First-principles data

dicalcium diarsenate (Ca2As2O7) (C2, #5) was studied in r2SCAN meta-GGA, where its density equals 3.59 g/cm³ and its cohesive energy equals 4.98 eV/atom.